We ran DD-RSH-CAM on P vacancy in BaAu2P4 in Fddd (remark: further charges may be stable) and found that its (+/-) level relative to the valence band maximum is 0.25 eV and its (+/-) level's depth below the conduction band minimum is 0.40 eV.
We ran r²SCAN + SOC on electrons in Ba2GaSnAs in P21/m (remark: The undoped crystal's own electrons and holes change the coefficient by 10 μV/K or more up to 10¹⁹ per cm³ at 300 K, up to 10²⁰ at 600 K and up to 10²⁰ at 900 K, and the second set's often at heavier doping and lower temperature too. Those values, of which some even have their sign reversed, hang on the gap, and on giving electrons and holes the same relaxation time. r2SCAN usually makes a gap too narrow. HSE06 gives these bands a gap of 0.22 eV) and found that its thermopower S with 1e+18 carriers/cm³ at 300 K is 16 μV/K.